Calculations on a neutral Pt vacancy defect (next to 5 Al, 3 Cu and 3 Pt) in Pt4Cu3Al3 in P3m1, #156 (30-atom simulation cell) with DFT (PBEsol) yield a density of states within about 0.4 eV of the Fermi level of 0.380 states/eV per atom.

Calculations on La2Pt4AgGa3 in P-4m2, #115 with DFT (r2SCAN) yield a density of states within about 0.4 eV of the Fermi level of 0.485 states/eV per atom.

With OFR2, we obtain for Co7Cu3 in P3m1, #156 a density of states within about 0.4 eV of the Fermi level of 0.751 states/eV per atom, a spin polarisation near the Fermi level of -54.69 % and a largest spin moment on one atom of 1.674 μB.

With HSE03, we obtain for FeCo4Ni7 in P-1, #2 a density of states within about 0.4 eV of the Fermi level of 0.331 states/eV per atom, a spin polarisation near the Fermi level of -31.18 % and a largest spin moment on one atom of 3.353 μB.

With DFT (LDA), we obtain for a neutral Sc vacancy defect in ScTaCr4 in F-43m, #216 (24-atom simulation cell) a density of states within about 0.4 eV of the Fermi level of 1.022 states/eV per atom.

Calculations on Zr3V2C5 in C2/m, #12 with DFT (LDA) yield a density of states within about 0.4 eV of the Fermi level of 0.415 states/eV per atom.

With DFT (r2SCAN), we obtain for a neutral La vacancy (next to 1 S, 2 Se and 3 Te) in La4Te2SeS in P2/m (32-atom cell) a density of states within about 0.4 eV of the Fermi level of 0.478 states/eV per atom.

Calculations on a Cr-for-W substitution (site 3 of 3) in Ta6W5Al in C2/m, #12 (1 out of 10) with hybrid DFT (HSE06) yield a density of states within about 0.4 eV of the Fermi level of 0.577 states/eV per atom.

Calculations on NbW2 in Fd-3m, #227 with DFT (PBEsol) yield a density of states within about 0.4 eV of the Fermi level of 1.017 states/eV per atom.

With DFT (r2SCAN), we obtain for I substituting for Te in Nb5Te4 in I4/m (1 in 12) (remark: doubtful: the average over energy may be far from the value at the Fermi level itself, and can even change the other way) a density of states within about 0.4 eV of the Fermi level of 0.431 states/eV per atom.

Calculations on a Ga-for-Fe substitution in tetragonal Fe2B (1 out of 16) with DFT (r2SCAN) yield a density of states within about 0.4 eV of the Fermi level of 0.462 states/eV per atom, a spin polarisation near the Fermi level of -44.66 %, a net spin moment of the cell of 33.63 μB and a largest spin moment on one atom of 2.547 μB.

With hybrid DFT (HSE06), we obtain for a F-for-O substitution (site 2 of 3) in huntite-type EuAl3B4O12 (1 out of 24) (remark: doubtful: the cell's symmetry or starting geometry may have kept it from a lower structure) a density of states within about 0.4 eV of the Fermi level of 0.070 states/eV per atom, a spin polarisation near the Fermi level of 100 % and a largest spin moment on one atom of 6.404 μB.

With DFT (PBEsol), we obtain for a Ge-for-As substitution in BaMn2PAs in I4mm, #107 (1 out of 5) (remark: doubtful: the cells may be in different spin or electronic states, so their differences needn't come from the stated change) a density of states within about 0.4 eV of the Fermi level of 0.690 states/eV per atom.

Calculations on a neutral Rh vacancy defect (site 2 of 3) in Sr2Rh4BiSb3 in C222, #21 (30-atom simulation cell) with DFT (LDA) yield a density of states within about 0.4 eV of the Fermi level of 0.676 states/eV per atom.

With DFT (PBEsol), we obtain for Ru substituting for Pd in kotulskite (PdTe) in P63/mmc (1 in 16) a density of states within about 0.4 eV of the Fermi level of 0.547 states/eV per atom.

Calculations on AlB2-type ZrB2 in P6/mmm with LDA+SOC yield a density of states within about 0.4 eV of the Fermi level of 0.104 states/eV per atom.

With DFT (PBEsol), we obtain for a Pb-for-Ti substitution in L12 TiAl3 (doped with 25% lead) a density of states within about 0.4 eV of the Fermi level of 0.501 states/eV per atom.

Calculations on an Ir-for-Ta substitution in Ta2AlC MAX phase in P63/mmc, #194 (1 out of 16) with hybrid DFT (HSE06) yield a density of states within about 0.4 eV of the Fermi level of 0.273 states/eV per atom.

With MS-B86bl, we obtain for Ta3NbC2N2 in P3m1, #156 a density of states within about 0.4 eV of the Fermi level of 0.566 states/eV per atom.

Calculations on ScCo4Zn in F-43m with DFT (r2SCAN) yield a density of states within about 0.4 eV of the Fermi level of 0.880 states/eV per atom, a spin polarisation near the Fermi level of -53.82 % and a largest spin moment on one atom of 1.755 μB.

With M06-SX, we obtain for D019 WIr3 a density of states within about 0.4 eV of the Fermi level of 0.397 states/eV per atom.

With HSEsol, we obtain for a Lu-for-Y substitution (next to 2 Ir and 4 Te) in Y4IrTe3 in Cmmm, #65 (1 out of 16) (remark: doubtful: the cells may differ in a second way, such as a distortion that only some of them made, so their differences needn't come from the stated change) a density of states within about 0.4 eV of the Fermi level of 0.420 states/eV per atom.

Calculations on a Be-for-Al substitution (site 1 of 2) in D022 TaAl3 in I4/mmm, #139 (doped with 6.67% beryllium) with vdW-DF3-opt2 yield a density of states within about 0.4 eV of the Fermi level of 0.222 states/eV per atom.

Calculations on a Lu-for-Mo substitution in beta-MoGe2 (1 out of 9) with DFT (r2SCAN) yield a density of states within about 0.4 eV of the Fermi level of 0.272 states/eV per atom.

With mBEEF, we obtain for a Mg-for-In substitution (next to 4 In and 8 Zr) in Zr5In3 in Cmmm, #65 (doped with 16.7% magnesium) a density of states within about 0.4 eV of the Fermi level of 0.896 states/eV per atom.

With r2SCAN+D3(BJ), we obtain for a neutral Y vacancy defect (site 1 of 5) in Y12In3Al in P4/mmm, #123 (32-atom simulation cell) a density of states within about 0.4 eV of the Fermi level of 1.129 states/eV per atom.

Calculations on a neutral Ca vacancy defect in Ca2Ni4InSi3 in P-4m2, #115 (30-atom simulation cell) with AM05 yield a density of states within about 0.4 eV of the Fermi level of 0.592 states/eV per atom.

Calculations on Sc3Hf4Zr4 in Immm, #71 with r2SCAN+SOC yield a density of states within about 0.4 eV of the Fermi level of 1.290 states/eV per atom.

With optB88-vdW, we obtain for a neutral Ba-on-Ca antisite in BaCaMgZn in F-43m (32-atom cell) a density of states within about 0.4 eV of the Fermi level of 0.814 states/eV per atom.

With DFT (r2SCAN), we obtain for a Ni-for-Pd substitution (site 2 of 3) in Pd3Au2Cu3 in Pmmm, #47 (1 out of 12) a density of states within about 0.4 eV of the Fermi level of 0.535 states/eV per atom.

Calculations on ZrIr5P in P4/mmm, #123 with TASK yield a density of states within about 0.4 eV of the Fermi level of 0.488 states/eV per atom.

Calculations on a Ru-for-Co substitution in CoPtNi2Al2 in P4mm, #99 (1 out of 4) with DFT (PBEsol) yield a density of states within about 0.4 eV of the Fermi level of 0.839 states/eV per atom, a spin polarisation near the Fermi level of -20.74 %, a net spin moment of the cell of 4.455 μB and a largest spin moment on one atom of 1.183 μB.